Simulation summary

formula  space group  case  functional  energy relative to the unstrained cell [meV/atom]  mean in-plane stress, positive in tension [GPa]
open-framework Si (Si24)  #63  ε_biax = +1% in the (010) plane  EDIP (force field)  1.595  1.118